Simulation summary

SiF2* on tetragonal MoSi2(110) (Mo/Si termination) was studied in rev-vdW-DF2 (remark: this method missed its lab check on binding energies), where its adsorption Gibbs free energy ΔG_ads(T, p) at T = 200 °C and p = 10 Pa, harmonic approximation equals -0.88 eV, its adsorption Gibbs free energy ΔG_ads(T, p) at T = 300 °C and p = 10 Pa, harmonic approximation equals -0.63 eV and its adsorption Gibbs free energy ΔG_ads(T, p) at T = 400 °C and p = 10 Pa, harmonic approximation equals -0.40 eV.
AlH2(iPr-amd) adsorbed on Al-terminated NiAl(100) (iPr-amd: N,N'-diisopropylacetamidinate) was studied in optB88-vdW//rev-vdW-DF2 (remark: the same calculation in rev-vdW-DF2 missed its lab check on binding energies; some starts fell apart, so it may be short-lived), where its adsorption Gibbs free energy ΔG_ads(T, p) at T = 200 °C and p = 10 Pa, harmonic approximation equals -1.53 eV, its adsorption Gibbs free energy ΔG_ads(T, p) at T = 300 °C and p = 10 Pa, harmonic approximation equals -1.18 eV and its adsorption Gibbs free energy ΔG_ads(T, p) at T = 400 °C and p = 10 Pa, harmonic approximation equals -0.84 eV.
the Al(N(CH3)2)2Br adsorbate on the Al-terminated ZrAl3(110) surface (D0₂₃ structure) was studied in optB88-vdW//rev-vdW-DF2 (remark: the same calculation in rev-vdW-DF2 missed its lab check on binding energies), where its adsorption Gibbs free energy ΔG_ads(T, p) at T = 200 °C and p = 10 Pa, harmonic approximation equals -1.46 eV, its adsorption Gibbs free energy ΔG_ads(T, p) at T = 300 °C and p = 10 Pa, harmonic approximation equals -1.14 eV and its adsorption Gibbs free energy ΔG_ads(T, p) at T = 400 °C and p = 10 Pa, harmonic approximation equals -0.82 eV.
Within rev-vdW-DF2, AlHCl2 adsorbed on Al/Cu-terminated η2-CuAl(001) (axes b < c < a) (remark: this method missed its lab check on binding energies) is found to have an adsorption Gibbs free energy ΔG_ads(T, p) at T = 200 °C and p = 10 Pa, harmonic approximation of -0.79 eV, an adsorption Gibbs free energy ΔG_ads(T, p) at T = 300 °C and p = 10 Pa, harmonic approximation of -0.53 eV and an adsorption Gibbs free energy ΔG_ads(T, p) at T = 400 °C and p = 10 Pa, harmonic approximation of -0.28 eV.
the Al(C2H5)2(acetylacetonato) adsorbate on Al/Ru-terminated RuAl(110) (acac: acetylacetonate) was studied in optB88-vdW//rev-vdW-DF2 (remark: the same calculation in rev-vdW-DF2 missed its lab check on binding energies), where its adsorption Gibbs free energy ΔG_ads(T, p) at T = 200 °C and p = 10 Pa, harmonic approximation equals -0.79 eV, its adsorption Gibbs free energy ΔG_ads(T, p) at T = 300 °C and p = 10 Pa, harmonic approximation equals -0.44 eV and its adsorption Gibbs free energy ΔG_ads(T, p) at T = 400 °C and p = 10 Pa, harmonic approximation equals -0.10 eV.
Ni(CO)4 adsorbed on the Al-terminated Ni2Al3(10-11) surface was studied in r2SCAN+rVV10//rev-vdW-DF2 (remark: the same calculation in rev-vdW-DF2 missed its lab check on binding energies), where its adsorption Gibbs free energy ΔG_ads(T, p) at T = 200 °C and p = 10 Pa, harmonic approximation equals -1.01 eV, its adsorption Gibbs free energy ΔG_ads(T, p) at T = 300 °C and p = 10 Pa, harmonic approximation equals -0.69 eV and its adsorption Gibbs free energy ΔG_ads(T, p) at T = 400 °C and p = 10 Pa, harmonic approximation equals -0.39 eV.
surface-bound cyclo-CH(SiH3)CHCHCHCH on Si-terminated, (210)-oriented HfSi (unit cell with b < c < a) was studied in optB88-vdW//rev-vdW-DF2 (remark: the same calculation in rev-vdW-DF2 missed its lab check on binding energies), where its adsorption Gibbs free energy ΔG_ads(T, p) at T = 200 °C and p = 10 Pa, harmonic approximation equals -0.47 eV, its adsorption Gibbs free energy ΔG_ads(T, p) at T = 300 °C and p = 10 Pa, harmonic approximation equals -0.17 eV and its adsorption Gibbs free energy ΔG_ads(T, p) at T = 400 °C and p = 10 Pa, harmonic approximation equals 0.12 eV.
Within optB88-vdW//rev-vdW-DF2, SiCl2I2 adsorbed on the Si-terminated Mo5Si3(110) surface (remark: the same calculation in rev-vdW-DF2 missed its lab check on binding energies) is found to have an adsorption Gibbs free energy ΔG_ads(T, p) at T = 200 °C and p = 10 Pa, harmonic approximation of 0.48 eV, an adsorption Gibbs free energy ΔG_ads(T, p) at T = 300 °C and p = 10 Pa, harmonic approximation of 0.74 eV and an adsorption Gibbs free energy ΔG_ads(T, p) at T = 400 °C and p = 10 Pa, harmonic approximation of 1.00 eV.
Within r2SCAN+rVV10//rev-vdW-DF2, cyclo-C(CH3)CH2CH2CH2CH adsorbed on the Hf/N-terminated HfN(100) surface (remark: the same calculation in rev-vdW-DF2 missed its lab check on binding energies) is found to have an adsorption Gibbs free energy ΔG_ads(T, p) at T = 200 °C and p = 10 Pa, harmonic approximation of -0.22 eV, an adsorption Gibbs free energy ΔG_ads(T, p) at T = 300 °C and p = 10 Pa, harmonic approximation of 0.07 eV and an adsorption Gibbs free energy ΔG_ads(T, p) at T = 400 °C and p = 10 Pa, harmonic approximation of 0.35 eV.
C2H6 on a ScSi(010) surface terminated by both Sc and Si atoms (indexed with c < a < b) was studied in r2SCAN+rVV10//rev-vdW-DF2 (remark: the same calculation in rev-vdW-DF2 missed its lab check on binding energies), where its adsorption Gibbs free energy ΔG_ads(T, p) at T = 200 °C and p = 10 Pa, harmonic approximation equals 0.61 eV, its adsorption Gibbs free energy ΔG_ads(T, p) at T = 300 °C and p = 10 Pa, harmonic approximation equals 0.81 eV and its adsorption Gibbs free energy ΔG_ads(T, p) at T = 400 °C and p = 10 Pa, harmonic approximation equals 1.01 eV.
Within r2SCAN+rVV10//rev-vdW-DF2, Al(CH3)F2/Rh(100) (remark: the same calculation in rev-vdW-DF2 missed its lab check on binding energies; some starts fell apart, so it may be short-lived) is found to have an adsorption Gibbs free energy ΔG_ads(T, p) at T = 200 °C and p = 10 Pa, harmonic approximation of -0.39 eV, an adsorption Gibbs free energy ΔG_ads(T, p) at T = 300 °C and p = 10 Pa, harmonic approximation of -0.15 eV and an adsorption Gibbs free energy ΔG_ads(T, p) at T = 400 °C and p = 10 Pa, harmonic approximation of 0.09 eV.
Within r2SCAN+rVV10//rev-vdW-DF2, Al(iPr-amd)(CH3)2 adsorbed on Co(0001) (iPr-amd: N,N'-diisopropylacetamidinate) (remark: the same calculation in rev-vdW-DF2 missed its lab check on binding energies; some starts fell apart, so it may be short-lived) is found to have an adsorption Gibbs free energy ΔG_ads(T, p) at T = 200 °C and p = 10 Pa, harmonic approximation of 0.12 eV, an adsorption Gibbs free energy ΔG_ads(T, p) at T = 300 °C and p = 10 Pa, harmonic approximation of 0.42 eV and an adsorption Gibbs free energy ΔG_ads(T, p) at T = 400 °C and p = 10 Pa, harmonic approximation of 0.71 eV.
cod adsorbed on Al/Cu-terminated θ-CuAl2(101) (cod: 1,5-cyclooctadiene) was studied in rev-vdW-DF2 (remark: this method missed its lab check on binding energies), where its adsorption Gibbs free energy ΔG_ads(T, p) at T = 200 °C and p = 10 Pa, harmonic approximation equals 0.56 eV, its adsorption Gibbs free energy ΔG_ads(T, p) at T = 300 °C and p = 10 Pa, harmonic approximation equals 0.81 eV and its adsorption Gibbs free energy ΔG_ads(T, p) at T = 400 °C and p = 10 Pa, harmonic approximation equals 1.05 eV.
Within rev-vdW-DF2, adsorbed CH3CH(CH3)OH on Si/Ti-terminated Ti5Si3(0001) (remark: this method missed its lab check on binding energies; the program warned about an electronic state) is found to have an adsorption Gibbs free energy ΔG_ads(T, p) at T = 200 °C and p = 10 Pa, harmonic approximation of 0.03 eV, an adsorption Gibbs free energy ΔG_ads(T, p) at T = 300 °C and p = 10 Pa, harmonic approximation of 0.28 eV and an adsorption Gibbs free energy ΔG_ads(T, p) at T = 400 °C and p = 10 Pa, harmonic approximation of 0.52 eV.
Within optB88-vdW//rev-vdW-DF2, TiF3 adsorbed on the (131) surface of C54-phase TiSi2 with mixed Si/Ti termination (lattice parameters a < b < c) (remark: the same calculation in rev-vdW-DF2 missed its lab check on binding energies) is found to have an adsorption Gibbs free energy ΔG_ads(T, p) at T = 200 °C and p = 10 Pa, harmonic approximation of -2.58 eV, an adsorption Gibbs free energy ΔG_ads(T, p) at T = 300 °C and p = 10 Pa, harmonic approximation of -2.31 eV and an adsorption Gibbs free energy ΔG_ads(T, p) at T = 400 °C and p = 10 Pa, harmonic approximation of -2.04 eV.